Simulation summary

Within DD-PBE0 on HSE06 geometries, Sr substituting for Hf adjacent to Ta substituting for Hf in HfO2 (Pca21) (charge -2, spin 1/2, about C1 symmetry, nucleus: Hf with 7 O at 2.04 to 2.26 Å, 3.46 Å from the atom with the most spin) (remark: the electron may be partly the host's own) is found to have a spin density integrated over the atom's Voronoi cell of 0.005 electrons. Mn substituting for Ge in rutile GeO2 (P42/mnm) (charge 0, spin 3/2, about D2h symmetry, nucleus: Mn with 6 O at 1.88 to 1.91 Å, part of the defect and with the most spin) was studied in DD-PBE0 on HSE06 geometries, where its spin density integrated over the atom's Voronoi cell equals 2.923 electrons. Within PBEsol on HSE06 geometries, Ca substituting for Al in corundum (Al2O3) (charge 0, spin 1/2, about C1 symmetry, nucleus: Al with 6 O at 1.84 to 2.00 Å, 1.87 Å from the atom with the most spin) is found to have a spin density integrated over the atom's Voronoi cell of -0.001 electrons. A C-on-Si antisite adjacent to P substituting for Si in 4H-SiC (4H polytype, charge 0, spin 1/2, on the quasi-cubic site of Si and the quasi-cubic site of Si, about C1 symmetry, nucleus: C with 3 C at 1.56 to 1.57 Å, part of the defect and with the most spin) was studied in r2SCAN on HSE06 geometries (remark: this charge is never the stable one), where its spin density integrated over the atom's Voronoi cell equals 0.572 electrons. Substitutional Cl in diamond cubic Si (Fd-3m) (charge 0, spin 1/2, about C1 symmetry, nucleus: Si with 3 Si at 2.31 Å, 4.35 Å from the atom with the most spin) was studied in PBEsol on HSE06 geometries (remark: may be spin-contaminated), where its spin density integrated over the atom's Voronoi cell equals -0.018 electrons. Within PBEsol on HSE06 geometries, Cr substituting for Sn in rutile SnO2 (P42/mnm) (charge +1, spin 1/2, about D2h symmetry, nucleus: Sn with 6 O at 2.06 to 2.09 Å, 5.87 Å from the atom with the most spin, mean of 4 alike) (remark: the ground state is unsure) is found to have a spin density integrated over the atom's Voronoi cell of 0.001 electrons. Within DD-PBE0 on HSE06 geometries, Ga substituting for Hf adjacent to Sc substituting for Hf in ordered Hf0.5Zr0.5O2 (Pc) (polar orthorhombic phase, Hf and Zr in alternate (001) planes, charge -1, spin 1/2, about C1 symmetry, nucleus: Hf with 7 O at 2.03 to 2.31 Å, 4.7 Å from the atom with the most spin) (remark: this charge is never the stable one) is found to have a spin density integrated over the atom's Voronoi cell of 0.001 electrons. Within r2SCAN on HSE06 geometries, N substituting for P adjacent to Si substituting for Ga in zinc-blende GaP (charge 0, spin 1/2, about Cs symmetry, nucleus: Ga with 1 N at 2.12 Å and 3 P at 2.39 to 2.41 Å, 3.29 Å from the atom with the most spin) (remark: probably depends on the cell's size) is found to have a spin density integrated over the atom's Voronoi cell of 0.050 electrons. Within PBEsol on HSE06 geometries, N substituting for O in zircon-type ZrSiO4 (charge +2, spin 1/2, about C1 symmetry, nucleus: Si with 3 O at 1.59 to 1.60 Å and 1 N at 1.83 Å, 1.83 Å from the atom with the most spin) (remark: a lower, rearranged state exists) is found to have a spin density integrated over the atom's Voronoi cell of 0.001 electrons. Mn substituting for Si in zinc-blende Si0.5Ge0.5 (an ordered alloy, charge 0, spin 3/2, about C3v symmetry, nucleus: Si with 4 Ge at 2.37 to 2.40 Å, 4.01 Å from the atom with the most spin, mean of 3 alike) was studied in HSE (remark: may be spin-contaminated; sensitive to the k-mesh), where its spin density integrated over the atom's Voronoi cell equals 0.005 electrons, its Ns↑ − Ns↓ in the atom's PAW sphere equals 0.003 electrons, its p contribution to the site's PAW-sphere spin magnetisation equals 0.004 electrons and its integrated d spin density inside the atomic PAW sphere equals -0.001 electrons. Within HSE, Ca substituting for Ga adjacent to Ti substituting for Ga in beta-Ga2O3 (C2/m) (charge +1, spin 1/2, on the Ga site with 6 O at a mean 2.00 Å and the Ga site with 6 O at a mean 2.00 Å, about C1 symmetry, nucleus: Ti with 6 O at 1.81 to 2.11 Å, part of the defect, 5.12 Å from the atom with the most spin) is found to have a spin density integrated over the atom's Voronoi cell of 0.000 electrons. Substitutional P adjacent to a lattice vacancy in diamond-cubic Ge (at the measured lattice, charge 0, spin 1/2, about Cs symmetry, nucleus: Ge with 4 Ge at 2.45 to 2.46 Å, 4.16 Å from the atom with the most spin) was studied in PBEsol on HSE06 geometries (remark: probably depends on the cell's size; sensitive to the k-mesh), where its spin density integrated over the atom's Voronoi cell equals 0.029 electrons. Rh substituting for Si in β-Si3N4 (charge 0, spin 1/2, about Cs symmetry, nucleus: Si with 4 N at 1.69 to 1.74 Å, 3.13 Å from the atom with the most spin, mean of 2 alike) was studied in r2SCAN on HSE06 geometries, where its spin density integrated over the atom's Voronoi cell equals 0.010 electrons. Within DD-PBE0 on HSE06 geometries, Cl substituting for O adjacent to Nb substituting for Zr in monoclinic ZrO2 (P21/c) (charge -1, spin 1/2, on the O site with 3 Zr at a mean 2.09 Å, about C1 symmetry, nucleus: Zr with 7 O at 2.11 to 2.31 Å, 3.02 Å from the atom with the most spin) is found to have a spin density integrated over the atom's Voronoi cell of -0.043 electrons. Fe substituting for Ga adjacent to P substituting for N in hexagonal GaN (charge 0, spin 5/2, about C3v symmetry, nucleus: Fe with 3 N at 1.95 Å and 1 P at 2.25 Å, part of the defect and with the most spin) was studied in PBEsol on HSE06 geometries, where its spin density integrated over the atom's Voronoi cell equals 3.668 electrons. Within PBEsol on HSE06 geometries, Si substituting for La adjacent to interstitial O in hexagonal La2O3 (P-3m1) (charge +2, spin 1/2, about Cs symmetry, nucleus: Si with 4 O at 1.65 to 1.68 Å, part of the defect, 2.96 Å from the atom with the most spin) is found to have a spin density integrated over the atom's Voronoi cell of -0.001 electrons. Substitutional Ge adjacent to a lattice vacancy in diamond (C) (charge +1, spin 1/2, about C2h symmetry, nucleus: C with 4 C at 1.53 to 1.56 Å, 1.53 Å from the atom with the most spin, mean of 2 alike) was studied in r2SCAN on HSE06 geometries, where its spin density integrated over the atom's Voronoi cell equals -0.001 electrons. Ga substituting for Al adjacent to Li substituting for Al in wurtzite AlN (P63mc) (charge 0, spin 1, about Cs symmetry, nucleus: Al with 4 N at 1.86 to 1.89 Å, 1.89 Å from the atom with the most spin, mean of 2 alike) was studied in r2SCAN on HSE06 geometries, where its spin density integrated over the atom's Voronoi cell equals -0.003 electrons. A P-on-In antisite in zinc-blende InP (F-43m) (charge +1, spin 1/2, about C3v symmetry, nucleus: In with 4 P at 2.56 to 2.57 Å, 10.51 Å from the atom with the most spin, mean of 3 alike) was studied in HSE (remark: its structure isn't quite that of the measured centre), where its spin density integrated over the atom's Voronoi cell equals 0.003 electrons and its p contribution to the site's PAW-sphere spin magnetisation equals 0.002 electrons. La substituting for Hf adjacent to a vacant O site in hafnon (HfSiO4) (charge 0, spin 1/2, about Cs symmetry, nucleus: La with 7 O at 2.30 to 2.46 Å, part of the defect, 3.57 Å from the atom with the most spin) was studied in HSE (remark: this charge is never the stable one), where its spin density integrated over the atom's Voronoi cell equals 0.078 electrons, its Ns↑ − Ns↓ in the atom's PAW sphere equals 0.003 electrons, its p contribution to the site's PAW-sphere spin magnetisation equals 0.012 electrons, its integrated d spin density inside the atomic PAW sphere equals 0.011 electrons and its atomic f spin population ρf (PAW sphere) equals 0.003 electrons. Within DD-PBE0 on HSE06 geometries, Ag on Ti's site in rutile TiO2 (P42/mnm) (charge -2, spin 1/2, about C2h symmetry, nucleus: Ag with 6 O at 2.10 to 2.30 Å, part of the defect and with the most spin) is found to have a spin density integrated over the atom's Voronoi cell of 0.492 electrons.